Simulation summary

| crystal | symmetry | functional | E$_{form}$ [eV per atom] |
|---|---|---|---|
| KCuSe | Pnma, No. 62 | r2SCAN+rVV10 | -0.7 |
| In(OH)$_{2}$F | Pmn2$_{1}$, No. 31 | HSE06+D3 | -1.6 |
| BaCu16Hg7Ge8S32 | P-42m | r2SCANh | -0.5 |
| Ti$_{4}$SiN$_{3}$ | P6$_{3}$/mmc, No. 194 | r2SCAN | -1.6 |